DFT (r2SCAN) gives In6CN2 (No. 12) (in the unit cell of Sc6CN2) a mean nearest-neighbour (NN) spacing of 2.302 Å and a mean distance between the indium site and the 3 closest atoms of 2.324 Å.

HSE06+D3 predicts that C6Br6 (P21/c) (on the lattice of C6I6) has a mean nearest-neighbour (NN) spacing of 1.635 Å and a Br-site bond distance averaged over the first neighbor shell of 1.872 Å.